| Formula | Symmetry | Case | Functional | Remark | Result | experiment |
|---|---|---|---|---|---|---|
| Pb2O3 | P2_1/c, No. 14 | - | BLYP | - | calculated smallest direct gap 1.288 eV | - |
| CeSnO4 | P4/mmm, No. 123 | ε_biax = -4.5% in the (001) plane, all other strains zero | HSE06 | - | calculated smallest direct gap 2.793 eV; energy relative to the unstrained cell 91.59 meV/atom; mean in-plane stress, positive in tension -29.98 GPa | - |
| InAl4As4Sb | Imm2, No. 44 | - | evGW0@r²SCAN | - | calculated smallest direct gap 1.815 eV | - |
| LiGeP | P3m1, No. 156 | - | LDA (VWN) | - | calculated smallest direct gap 1.607 eV | - |
| Zn2GeO4 | I-42m, No. 121 | - | HSE06 | - | calculated smallest direct gap 4.020 eV | Zn2GeO4 (R-3): band gap = 4.9 eV (300 K) |
| KNaHgTe2 | I-4m2 | - | HSE06 | - | calculated smallest direct gap 0.897 eV | - |
| IrInO4 | P2_1/c, No. 14 | - | HISS | doubtful | calculated smallest direct gap 1.319 eV | - |
| Ca2Ge | Fm-3m, No. 225 | (001)-plane biaxial strain: +0.75% | GLLB-SC | - | calculated smallest direct gap 1.576 eV | - |